Computed values

DFT-PBE gives a (010) slab of cerussite (PbCO₃) (5.2 Å thick layer) a specific surface energy of 0.31 J/m2. DFT-PBEsol predicts that Ti₂SiGe₃(100) (C2, no. 5) (8.6 Å thick layer) has a specific surface energy of 1.65 J/m2. MEAM (force field) gives CsCl-type FeAl(110) (10.3 Å thick layer) a specific surface energy of 1.67 J/m2. PET-MAD-S 1.6 (machine-learned potential) gives NbMoAs₂(010) (P2₁/m, no. 11) (5.2 Å thick layer) a specific surface energy of 1.72 J/m2. MACE-MPA-0 (machine-learned potential) predicts that the (010) surface of Hg4S2SeTe (Cm) (4.3 Å film) has a specific surface energy of 0.07 J/m2. PET-OMAD-S (machine-learned potential) predicts that body-centered tetragonal ZnO(100) (5.6 Å thick layer) has a specific surface energy of 0.60 J/m2. PET-OMat-S (machine-learned potential) predicts that the (001) surface of W2MoSi6 (C222) (6.6 Å film) has a specific surface energy of 1.82 J/m2. rigid-ion Morse (force field) gives scheelite-type ZrSiO₄(001) (5.2 Å thick layer) a specific surface energy of 1.68 J/m2. DFT-r2SCAN predicts that the (110) surface of rock-salt TaC (Fm-3m) (11.0 Å film) (remark: doubtful: it includes the strain energy of another functional's geometry) has a specific surface energy of 3.40 J/m2. As measured, TaC (phase not stated) has a mean surface energy of 1.29 J/m² (1373 K). DFT-PBEsol gives the (100) surface of InBi (P4/nmm) (12.2 Å film) a specific surface energy of 0.49 J/m2. DFT-PBE gives LiMgN(001) (Pnma, no. 62) (5.0 Å thick layer) (remark: doubtful: it includes the strain energy of another functional's geometry) a specific surface energy of 1.75 J/m2. SevenNet-l3i5 (machine-learned potential) predicts that NaYS₂(112̄0) (R3̄m, no. 166) (3.9 Å thick layer) has a specific surface energy of 0.63 J/m2. DFT-r2SCAN predicts that the (010) surface of Ti3MoN2 (Imm2) (4.1 Å film) has a specific surface energy of 1.93 J/m2. PET-MAD-S 1.6 (machine-learned potential) gives Cd₃S₂Se(112̄0) (P3m1, no. 156) (6.4 Å thick layer) a specific surface energy of 0.45 J/m2. DFT-PBE gives rock-salt InN(110) (11.5 Å thick layer) (remark: doubtful: it includes the strain energy of another functional's geometry) a specific surface energy of 1.42 J/m2. Stillinger-Weber (force field) predicts that Cd₂SSe(112̄0) (R3m, no. 160) (8.4 Å thick layer) has a specific surface energy of 0.84 J/m2.